Simulation summary

formula	case	theory	remark	quadrupole coupling C_Q of ⁷¹Ga [MHz]	field-gradient asymmetry η
low-density amorphous InGaZnO4 (4.75 g/cm³)	Ga atom (bonded to 4 O; 3.91 Å from the defect) at an O vacancy holding one H (charge +1; as H on metal; the missing O was bonded to 3 In; nearest metals In at 2.2 Å, In at 2.2 Å, In at 3.0 Å, Zn at 3.2 Å and In at 3.7 Å)	DFT (r2SCAN)	such values missed their lab check; a learned potential made the glass	18.7	0.41